First-principles data

- non-crystalline In-Zn oxide of metal composition In:Zn = 1:2, Zn atom (bonded to 5 O; 3.63 Å from the defect) at interstitial H (charge +1; as a hydroxyl; nearest metals Zn at 2.5 Å, In at 2.6 Å, Zn at 2.6 Å, Zn at 2.6 Å and In at 3.0 Å): r²SCAN (remark: such values missed their lab check; a learned potential made the glass; includes a lasting rearrangement of the glass; the sign means little, as η is near 1) ⁶⁷Zn NQCC (C_Q) -12.3 MHz, η$_Q$ 0.98
- bare monoclinic HfO2(001), surface Hf atom (bonded to 6 O and H; 1.2 Å below the adsorbate-free surface's top heavy atom) beside intact adsorbed SiH4, coverage 0.95 per nm²: r2SCAN on r2SCAN+rVV10 geometries (remark: the surface is metastable, as it has a lower form; at best metastable, as a reacted form is lower; a bond of the surface opens) ground-state QTAIM charge of Hf 2.60 e, q$_{Bader}$(Hf) with the core hole (hole charge included) 2.72 e
- bare monoclinic-phase ZrO$_2$ ($\bar{1}$11) substrate, Cl atom (bonded to Al) of intact adsorbed AlCl3, coverage 0.75 per nm²: r2SCAN on r2SCAN+rVV10 geometries (remark: at best metastable, as a reacted form is lower) ground-state QTAIM charge of Cl -0.81 e, q$_{Bader}$(Cl) with the core hole (hole charge included) 0.04 e, adsorbate Bader electron gain in the core-hole state (overstates charge transfer) 0.12
- one Re atom on a free-standing octahedral (1T) PtSe$_2$ monolayer missing one Se atom from the upper face and a nearest Se atom from the lower face: rev-vdW-DF2 on r2SCAN+rVV10 geometries (remark: the same calculation in r2SCAN+rVV10 missed its lab check; a lower state that displaces an atom of the sheet isn't counted) E$_{sheet}$ + E$_{free}$ atom − E$_{sheet}$+atom at the most stable site 5.16 eV
- OH-terminated α-cristobalite SiO$_2$(101), 4.9 single SiOH/nm², reaction O-Co(iPr-amd)* + NH3 → O-Co(NH2)* + HiPr-amd (co-reactant's ligand exchange; following O-H* + Co(iPr-amd)2 → O-Co(iPr-amd)* + HiPr-amd; the grafted Co is bonded to one O and one OH of the surface; iPr-amd = N,N'-diisopropylacetamidinato), 1.63 nm² cell: r2SCAN+rVV10 (remark: the reference surface isn't in its lowest form; the reference surface relaxed to a lower form) transition-state Bader charge of the reacting Co atom 1.28 e, transition-state Bader charge of the reacting H atom 0.52 e
- anatase-type TiO$_2$ containing 1 interstitial H and 1 Ti-site Er for every 16 formula units, lowest arrangement found, stress-free, space group Pm, the ideal anatase cell's axes a ≤ b: PBEsol on r2SCAN+rVV10 geometries (remark: this method missed its lab check) optical relative permittivity parallel to a 6.39, electronic dielectric constant ε$_∞$ along b 6.53, optical-frequency dielectric constant for E ∥ c 5.96
- bare (0001) surface of β-Si$_3$N$_4$, band of the antisymmetric deformation of CH3 bonded to N (4 modes per cell) at the reacting site after the step SiMe3(NMe2) → SiMe3* + NMe2*, 1.5 nm² cell: r2SCAN+rVV10 (remark: not checked against measurements; the product may have lower forms) absolute IR intensity A per cell (E-field perpendicular to the surface) 17 km/mol
- bare AlN(10-10), ordered monolayer of the alcohol C18H38O (R-OH → RO* + H*, R = octadecyl, H* on a surface anion): BEEF-vdW on rev-vdW-DF2 geometries (remark: this kind of calculation missed its lab check) surface coverage that minimizes the energy per molecule (out of 2.59, 3.24 and 4.32) 3.24 molecules/nm²
- SiO$_2$ on InGaZnO$_4$ (both amorphous), O vacancy with added NH (charge 0; 1.6 Å into the amorphous InGaZnO4 from the interface; nearest its centre are H at 0.5 Å, N at 0.5 Å and In at 2.3 Å) in a stack: PBEsol on HSE06 geometries (remark: atoms' shifts narrowly missed their lab check; one small model of the interface) defect-induced ΔE$_B$(O 1s) (initial state, one atom 3.0 Å from the defect center, higher of 2 distinct values there) 0.04 eV, initial-state O 1s BE with the defect minus that without it, for one atom 3.2 Å from the defect center -0.03 eV, initial-state O 1s BE with the defect minus that without it, for one atom 3.3 Å from the defect center 0.02 eV, initial-state Zn 2p BE with the defect minus that without it, for one atom 3.3 Å from the defect center 0.04 eV, initial-state contribution to the defect-induced O 1s binding-energy shift ΔE$_B$, averaged over 2 atoms at a distance of 3.4 Å from the defect center -0.06 eV, initial-state contribution to the defect-induced O 1s binding-energy shift ΔE$_B$, averaged over 2 atoms at a distance of 3.6 Å from the defect center -0.11 eV
- argutite (germanium(IV) oxide), Os$_{Ge}$, in its lowest form at each charge: HSE06 (remark: the spin is unsure; the supercell may bias an open shell's anisotropy; not checked against measurements) Fermi level above E$_V$ at which the stable charge state changes between +1 and 0, for a hydrostatic volume change of -1.5% 1.682 eV, Fermi level above E$_V$ at which the stable charge state changes between +1 and 0, for a hydrostatic volume change of +1.5% 1.692 eV, CTL (+1/0) referenced to the valence band edge, -2% in-plane biaxial strain on (001) 1.633 eV, CTL (+1/0) referenced to the valence band edge, +2% in-plane biaxial strain on (001) 1.786 eV, Fermi level above E$_V$ at which the stable charge state changes between +1 and 0, at -1% strain under uniaxial stress along [100] 1.683 eV, Fermi level above E$_V$ at which the stable charge state changes between +1 and 0, at +1% strain under uniaxial stress along [100] 1.704 eV
- copper [#225], cleavage fracture on a (111) plane decorated with Bi_Cu substitutional defects, 2.01 Bi per nm² or 1 per 9 primitive cells of the plane, neutral cell, cut between atomic planes 2.06 Å apart: RPBE on rescaled r2SCAN geometries (remark: the same calculation in r2SCAN missed its lab check) change in relaxed work of separation per Bi atom (bulk-to-surface segregation energy, negative if embrittling) -2.29 eV, change in relaxed work of separation ΔW$_{sep}$/W$_{sep}$,0 relative to the pure crystal -31.4 %
- bare Al(111) slab, C atom (in CH2O; bonded to 2 H and O, and to Al of the surface) of the adsorbed product of the step OMe* → H2C=O* + H* (earlier: OMe is adsorbed alone), coverage 0.91 per nm²: r2SCAN ΔSCF on r2SCAN+rVV10 geometries (remark: its lab check passed, but had no case like this; the product may have lower forms) BE(C 1s) relative to the Fermi edge with single-line experimental calibration 284.86 eV